DFT results

## V3Al2C (space group P4132)
r2SCAN results
300 K resistivity of 8-nm-wide square nanowires from r2SCAN, corrected for spin-orbit interaction where applicable: 127.9 μΩ·cm
Drude relaxation time at room temperature: 12.4 fs
r2SCAN Ziman electron-phonon resistivity at 77 K, SOC-corrected where applicable: 7.32 μΩ·cm
ħω_p (r²SCAN): 2.02 eV
r2SCAN phonon-limited temperature coefficient of resistivity α at room temperature with any correction for spin-orbit coupling: 0.419 % per K
maximum-to-minimum directional resistivity ratio from r2SCAN with any spin-orbit coupling correction: 1.00

## tetragonal Zr4ScN4 (space group I4/m, #87)
r2SCAN results
300 K resistivity of 8-nm-wide square nanowires from r2SCAN, corrected for spin-orbit interaction where applicable: 38.2 μΩ·cm
electron transport relaxation time τtr at room temperature (Drude model, r2SCAN, incl. any SOC correction): 8.1 fs
r2SCAN Ziman electron-phonon resistivity at 77 K, SOC-corrected where applicable: 2.53 μΩ·cm
r²SCAN intraband plasma frequency with spin-orbit coupling correction, if any: 4.17 eV
r2SCAN phonon-limited temperature coefficient of resistivity α at room temperature with any correction for spin-orbit coupling: 0.450 % per K
maximum-to-minimum directional resistivity ratio from r2SCAN with any spin-orbit coupling correction: 1.58

## Sc4P3S (space group Cmmm)
r2SCAN results
300 K resistivity of 8-nm-wide square nanowires from r2SCAN, corrected for spin-orbit interaction where applicable: 29.0 μΩ·cm
electron transport relaxation time τtr at room temperature (Drude model, r2SCAN, incl. any SOC correction): 21.3 fs
r2SCAN Ziman electron-phonon resistivity at 77 K, SOC-corrected where applicable: 1.04 μΩ·cm
r²SCAN intraband plasma frequency with spin-orbit coupling correction, if any: 4.10 eV
r2SCAN phonon-limited temperature coefficient of resistivity α at room temperature with any correction for spin-orbit coupling: 0.413 % per K
maximum-to-minimum directional resistivity ratio from r2SCAN with any spin-orbit coupling correction: 1.02

## CaCu5-type Cu5Sr
r2SCAN results
300 K resistivity of 8-nm-wide square nanowires from r2SCAN, corrected for spin-orbit interaction where applicable: 13.2 μΩ·cm
Drude relaxation time at room temperature: 13.8 fs
r2SCAN Ziman electron-phonon resistivity at 77 K, SOC-corrected where applicable: 1.82 μΩ·cm
ħω_p (r²SCAN): 5.86 eV
r2SCAN phonon-limited temperature coefficient of resistivity α at room temperature with any correction for spin-orbit coupling: 0.354 % per K
maximum-to-minimum directional resistivity ratio from r2SCAN with any spin-orbit coupling correction: 2.05

## BaAg4Al6 (space group P-6m2)
r2SCAN results
300 K resistivity of 8-nm-wide square nanowires from r2SCAN, corrected for spin-orbit interaction where applicable: 24.9 μΩ·cm
electron transport relaxation time τtr at room temperature (Drude model, r2SCAN, incl. any SOC correction): 12.8 fs
r2SCAN Ziman electron-phonon resistivity at 77 K, SOC-corrected where applicable: 3.15 μΩ·cm
r²SCAN intraband plasma frequency with spin-orbit coupling correction, if any: 4.40 eV
r2SCAN phonon-limited temperature coefficient of resistivity α at room temperature with any correction for spin-orbit coupling: 0.364 % per K
maximum-to-minimum directional resistivity ratio from r2SCAN with any spin-orbit coupling correction: 2.19

## monoclinic Zr4MgN5 (space group C2/m, #12), spin-orbit: if heavy
r2SCAN results
300 K resistivity of 8-nm-wide square nanowires from r2SCAN, corrected for spin-orbit interaction where applicable: 29.8 μΩ·cm

## orthorhombic GaSc4O (space group Cmcm, #63)
r2SCAN results
300 K resistivity of 8-nm-wide square nanowires from r2SCAN, corrected for spin-orbit interaction where applicable: 103.6 μΩ·cm
Drude relaxation time at room temperature: 8.9 fs
r2SCAN Ziman electron-phonon resistivity at 77 K, SOC-corrected where applicable: 16.55 μΩ·cm
ħω_p (r²SCAN): 2.36 eV
r2SCAN phonon-limited temperature coefficient of resistivity α at room temperature with any correction for spin-orbit coupling: 0.368 % per K
maximum-to-minimum directional resistivity ratio from r2SCAN with any spin-orbit coupling correction: 1.85

## tetragonal Ti4ScN5 (space group I4/m, #87)
r2SCAN results
300 K resistivity of 8-nm-wide square nanowires from r2SCAN, corrected for spin-orbit interaction where applicable: 26.6 μΩ·cm
Drude relaxation time at room temperature: 5.67 fs
r2SCAN Ziman electron-phonon resistivity at 77 K, SOC-corrected where applicable: 1.60 μΩ·cm
ħω_p (r²SCAN): 6.30 eV
r2SCAN phonon-limited temperature coefficient of resistivity α at room temperature with any correction for spin-orbit coupling: 0.444 % per K
maximum-to-minimum directional resistivity ratio from r2SCAN with any spin-orbit coupling correction: 1.02

## hexagonal Sc2AsSe (space group P6_3/mmc, #194)
r2SCAN results
300 K resistivity of 8-nm-wide square nanowires from r2SCAN, corrected for spin-orbit interaction where applicable: 31.9 μΩ·cm
electron transport relaxation time τtr at room temperature (Drude model, r2SCAN, incl. any SOC correction): 14.1 fs
Ziman resistivity ρe-ph at T = 77 K: 2.99 μΩ·cm
r²SCAN intraband plasma frequency with spin-orbit coupling correction, if any: 3.61 eV
r2SCAN phonon-limited temperature coefficient of resistivity α at room temperature with any correction for spin-orbit coupling: 0.381 % per K
maximum-to-minimum directional resistivity ratio from r2SCAN with any spin-orbit coupling correction: 3.84

## tetragonal Al5Ni2Nb (space group I4/mmm, #139)
r2SCAN results
300 K resistivity of 8-nm-wide square nanowires from r2SCAN, corrected for spin-orbit interaction where applicable: 26.7 μΩ·cm
Drude relaxation time at room temperature: 17.3 fs
r2SCAN Ziman electron-phonon resistivity at 77 K, SOC-corrected where applicable: 1.84 μΩ·cm
ħω_p (r²SCAN): 4.11 eV
r2SCAN phonon-limited temperature coefficient of resistivity α at room temperature with any correction for spin-orbit coupling: 0.389 % per K
maximum-to-minimum directional resistivity ratio from r2SCAN with any spin-orbit coupling correction: 2.31

## orthorhombic BeZr3O (space group Cmcm, #63)
r2SCAN results
300 K resistivity of 8-nm-wide square nanowires from r2SCAN, corrected for spin-orbit interaction where applicable: 45.6 μΩ·cm
electron transport relaxation time τtr at room temperature (Drude model, r2SCAN, incl. any SOC correction): 6.4 fs
r2SCAN Ziman electron-phonon resistivity at 77 K, SOC-corrected where applicable: 8.16 μΩ·cm
r²SCAN intraband plasma frequency with spin-orbit coupling correction, if any: 3.53 eV
r2SCAN phonon-limited temperature coefficient of resistivity α at room temperature with any correction for spin-orbit coupling: 0.386 % per K
maximum-to-minimum directional resistivity ratio from r2SCAN with any spin-orbit coupling correction: 4.13

## orthorhombic Zn3Ni2Zr (space group Imm2, #44), spin-orbit: if heavy
r2SCAN results
300 K resistivity of 8-nm-wide square nanowires from r2SCAN, corrected for spin-orbit interaction where applicable: 55.6 μΩ·cm

## tetragonal Cu4YP2 (space group P4_2/mnm, #136)
r2SCAN results
300 K resistivity of 8-nm-wide square nanowires from r2SCAN, corrected for spin-orbit interaction where applicable: 32.3 μΩ·cm
electron transport relaxation time τtr at room temperature (Drude model, r2SCAN, incl. any SOC correction): 15.8 fs
r2SCAN Ziman electron-phonon resistivity at 77 K, SOC-corrected where applicable: 2.23 μΩ·cm
r²SCAN intraband plasma frequency with spin-orbit coupling correction, if any: 4.25 eV
r2SCAN phonon-limited temperature coefficient of resistivity α at room temperature with any correction for spin-orbit coupling: 0.381 % per K
maximum-to-minimum directional resistivity ratio from r2SCAN with any spin-orbit coupling correction: 1.21

## hexagonal CdTi2C (space group P6_3/mmc, #194)
r2SCAN results
300 K resistivity of 8-nm-wide square nanowires from r2SCAN, corrected for spin-orbit interaction where applicable: 19.5 μΩ·cm
electron transport relaxation time τtr at room temperature (Drude model, r2SCAN, incl. any SOC correction): 17.3 fs
r2SCAN Ziman electron-phonon resistivity at 77 K, SOC-corrected where applicable: 2.06 μΩ·cm
r²SCAN intraband plasma frequency with spin-orbit coupling correction, if any: 4.18 eV
r2SCAN phonon-limited temperature coefficient of resistivity α at room temperature with any correction for spin-orbit coupling: 0.405 % per K
ρ_max/ρ_min over crystal directions: 5.45

## GaNb2C MAX phase (space group P6_3/mmc, #194)
r2SCAN results
300 K resistivity of 8-nm-wide square nanowires from r2SCAN, corrected for spin-orbit interaction where applicable: 28.9 μΩ·cm
electron transport relaxation time τtr at room temperature (Drude model, r2SCAN, incl. any SOC correction): 9.9 fs
r2SCAN Ziman electron-phonon resistivity at 77 K, SOC-corrected where applicable: 2.92 μΩ·cm
r²SCAN intraband plasma frequency with spin-orbit coupling correction, if any: 4.58 eV
r2SCAN phonon-limited temperature coefficient of resistivity α at room temperature with any correction for spin-orbit coupling: 0.400 % per K
maximum-to-minimum directional resistivity ratio from r2SCAN with any spin-orbit coupling correction: 2.75

## GaTi4C3 MAX phase
r2SCAN results
300 K resistivity of 8-nm-wide square nanowires from r2SCAN, corrected for spin-orbit interaction where applicable: 30.2 μΩ·cm
Drude relaxation time at room temperature: 26.1 fs
r2SCAN Ziman electron-phonon resistivity at 77 K, SOC-corrected where applicable: 2.35 μΩ·cm
ħω_p (r²SCAN): 3.13 eV
r2SCAN phonon-limited temperature coefficient of resistivity α at room temperature with any correction for spin-orbit coupling: 0.420 % per K
maximum-to-minimum directional resistivity ratio from r2SCAN with any spin-orbit coupling correction: 5.47

## Li2PdH2 (space group I4/mmm)
r2SCAN results
300 K resistivity of 8-nm-wide square nanowires from r2SCAN, corrected for spin-orbit interaction where applicable: 26.0 μΩ·cm
Drude relaxation time at room temperature: 43.1 fs
r2SCAN Ziman electron-phonon resistivity at 77 K, SOC-corrected where applicable: 0.78 μΩ·cm
ħω_p (r²SCAN): 3.25 eV
r2SCAN phonon-limited temperature coefficient of resistivity α at room temperature with any correction for spin-orbit coupling: 0.560 % per K
maximum-to-minimum directional resistivity ratio from r2SCAN with any spin-orbit coupling correction: 18.39

## VRu4Ga3 (space group R-3m), spin-orbit: if heavy
r2SCAN results
300 K resistivity of 8-nm-wide square nanowires from r2SCAN, corrected for spin-orbit interaction where applicable: 32.6 μΩ·cm

## NaCl-type LaO
r2SCAN results
300 K resistivity of 8-nm-wide square nanowires from r2SCAN, corrected for spin-orbit interaction where applicable: 41.0 μΩ·cm
Drude relaxation time at room temperature: 3.41 fs
r2SCAN Ziman electron-phonon resistivity at 77 K, SOC-corrected where applicable: 5.30 μΩ·cm
ħω_p (r²SCAN): 6.67 eV
r2SCAN phonon-limited temperature coefficient of resistivity α at room temperature with any correction for spin-orbit coupling: 0.365 % per K
maximum-to-minimum directional resistivity ratio from r2SCAN with any spin-orbit coupling correction: 1.00

## 3R-CaGe2 (space group R-3m)
r2SCAN results
300 K resistivity of 8-nm-wide square nanowires from r2SCAN, corrected for spin-orbit interaction where applicable: 89.6 μΩ·cm
electron transport relaxation time τtr at room temperature (Drude model, r2SCAN, incl. any SOC correction): 27.2 fs
r2SCAN Ziman electron-phonon resistivity at 77 K, SOC-corrected where applicable: 8.30 μΩ·cm
r²SCAN intraband plasma frequency with spin-orbit coupling correction, if any: 1.86 eV
r2SCAN phonon-limited temperature coefficient of resistivity α at room temperature with any correction for spin-orbit coupling: 0.361 % per K
ρ_max/ρ_min over crystal directions: 1.80

## orthorhombic Al4ZnSr3 (space group Pmmn, #59)
r2SCAN results
300 K resistivity of 8-nm-wide square nanowires from r2SCAN, corrected for spin-orbit interaction where applicable: 37.5 μΩ·cm
electron transport relaxation time τtr at room temperature (Drude model, r2SCAN, incl. any SOC correction): 22.8 fs
r2SCAN Ziman electron-phonon resistivity at 77 K, SOC-corrected where applicable: 6.03 μΩ·cm
r²SCAN intraband plasma frequency with spin-orbit coupling correction, if any: 2.38 eV
r2SCAN phonon-limited temperature coefficient of resistivity α at room temperature with any correction for spin-orbit coupling: 0.366 % per K
maximum-to-minimum directional resistivity ratio from r2SCAN with any spin-orbit coupling correction: 5.26

## tetragonal Ga6RhCa (space group P4/mmm, #123)
r2SCAN results
300 K resistivity of 8-nm-wide square nanowires from r2SCAN, corrected for spin-orbit interaction where applicable: 31.0 μΩ·cm
electron transport relaxation time τtr at room temperature (Drude model, r2SCAN, incl. any SOC correction): 7.1 fs
r2SCAN Ziman electron-phonon resistivity at 77 K, SOC-corrected where applicable: 4.20 μΩ·cm
r²SCAN intraband plasma frequency with spin-orbit coupling correction, if any: 5.66 eV
r2SCAN phonon-limited temperature coefficient of resistivity α at room temperature with any correction for spin-orbit coupling: 0.350 % per K
ρ_max/ρ_min over crystal directions: 1.64

## monoclinic InZnSr3 (space group P2_1/m, #11), spin-orbit: if heavy
r2SCAN results
300 K resistivity of 8-nm-wide square nanowires from r2SCAN, corrected for spin-orbit interaction where applicable: 57.9 μΩ·cm

## monoclinic Zr5YN4 (space group C2/m, #12)
r2SCAN results
300 K resistivity of 8-nm-wide square nanowires from r2SCAN, corrected for spin-orbit interaction where applicable: 39.0 μΩ·cm
electron transport relaxation time τtr at room temperature (Drude model, r2SCAN, incl. any SOC correction): 9.5 fs
Ziman resistivity ρe-ph at T = 77 K: 5.27 μΩ·cm
r²SCAN intraband plasma frequency with spin-orbit coupling correction, if any: 3.14 eV
r2SCAN phonon-limited temperature coefficient of resistivity α at room temperature with any correction for spin-orbit coupling: 0.420 % per K
maximum-to-minimum directional resistivity ratio from r2SCAN with any spin-orbit coupling correction: 3.68